Calculated properties

r2SCAN+rVV10 predicts that TiAl(101) on TiO2-ended SrTiO3(001) (cubic perovskite structure) has a spacing of 1.40 Å.

r2SCAN+rVV10 gives the Ni(111)/wurtzite-type BeO(11−20) interface a spacing of 2.08 Å.

r2SCAN+rVV10 gives the Ir(111)/thortveitite-type Y2Si2O7(110) interface a spacing of 2.20 Å.

r2SCAN+rVV10 predicts that the Hf(0001)/cubic perovskite-type KMgF3(110) interface has a spacing of 1.42 Å.

r2SCAN+rVV10 predicts that the Bi(0001)/Ga2O3(010) (β-gallia type) interface has a spacing of 2.43 Å.

r2SCAN+rVV10 predicts that the Ti(0001)/β-YF3-type YF3(001) interface has a spacing of 1.70 Å.

r2SCAN+rVV10 predicts that the V(110)/B-type pentoxide-type Ta2O5(111) interface has a spacing of 1.08 Å.

r2SCAN+rVV10 gives the Pd(001)/X2 oxyorthosilicate-type Y2SiO5(−111) interface a spacing of 1.66 Å.